Computed values

Compound & Space group & System & Functional & Theoretical band gap E$_g$ [eV] \\
\hline
Cd2HfSnO6 & R3 & +3% biaxial strain in the (0001) plane, other dimensions held & rev-vdW-DF2 & 1.6 \\
orthorhombic CsHSn & Ama2 & +0.75% [010]/[100] shear strain & DFT-LDA & 0.6 \\
tetragonal AsBaFe$_2$Sb & I4mm & - & HSE06 hybrid DFT & 0.0 \\
tetragonal Mg$_6$O$_7$Zn & I4/mmm & biaxial ε$_∥$ = +2.4%, (110) plane & HSEsol & 4.4 \\
trigonal Bi$_2$CoO$_6$ & P$\bar{3}$1m & - & PBEsol+DMFT & 0.3 \\
orthorhombic CdSe$_4$TeZn$_4$ & Imm2 & pressure: 2 GPa & r2SCAN meta-GGA & 1.3 \\
monoclinic Be$_2$MgS$_2$Se & Cc & uniaxial strain ε = -2.4% along [001] & HSE06 hybrid DFT & 3.6 \\
trigonal C$_2$Ta$_2$WZr & P3m1 & - & DFT-LDA & 0.0 \\
orthorhombic HKO$_2$Si & Cmcm & at the lattice parameters of KCO$_2$H & GW (G0W0@r²SCAN) & 4.2 \\
orthorhombic Al$_4$InP$_5$ & Imm2 & - & TASK & 2.3 \\
trigonal Cd$_3$Hg$_2$S$_8$Zn$_3$ & P3m1 & pressure: 1.5 GPa & RS-DDH & 1.7 \\
Pd4Au4Ge & I4/mmm & - & r²SCAN+rVV10 & 0.0 \\